Calculated properties

| formula | case | method | average O–Si bond length over 3 bonds to the defect O [Å] |
|---|---|---|---|
| sinoite (disilicon dinitride oxide) | oxygen-on-nitrogen antisite defect, charge +1, C1 symmetry | RPBE at r²SCAN's lattice | 1.794 |